First-principles data

Pr5Ir4Sn10 (P4/mbm) / DFT (r2SCAN) / N(EF) with SOC 0.42 per eV per atom
Sc2Zn5Sn (Cmcm) / DFT (r2SCAN) / N(EF) with SOC 0.35 per eV per atom
ZrAgAu (P21/m) / DFT (r2SCAN) / N(EF) with SOC 0.29 per eV per atom
La3IrGa (C2/m) / DFT (r2SCAN) / N(EF) with SOC 0.95 per eV per atom
Ta2NbMo (P4/mmm) / DFT (r2SCAN) / N(EF) with SOC 1.13 per eV per atom
Ca2Ir5InSi2 (P4/mbm) / DFT (r2SCAN) / N(EF) with SOC 0.32 per eV per atom
Ta4GaGeC2 (P-6m2) / DFT (r2SCAN) / N(EF) with SOC 0.34 per eV per atom
TbIr2Ge2 (P4/nmm) / DFT (r2SCAN) / N(EF) with SOC 0.46 per eV per atom
Ti8CrBi2 (Immm) / DFT (r2SCAN) / N(EF) with SOC 0.66 per eV per atom
La8IrIn3 (P63mc) / DFT (r2SCAN) / N(EF) with SOC 0.38 per eV per atom
BaMgIr (P4/nmm) / DFT (r2SCAN) / N(EF) with SOC 0.55 per eV per atom
YAu4Zn3 (R-3m) / DFT (r2SCAN) / N(EF) with SOC 0.38 per eV per atom